Calculated properties

## gas-phase silylation reaction V(N(CH3)2)4 + SiH4 → V(N(CH3)2)3(SiH3) + HN(CH3)2
ωB97X-D3(BJ) results
r(V–Si) for the bond formed in the first product: 2.49 Å
first-product Mayer bond order for the newly created V–Si bond: 0.87
partial atomic charge (Hirshfeld) on V in product 1: 0.33 e
d(H–N) of the new bond in the second product: 1.01 Å
MBO(H–N) for the new bond in the second product: 0.98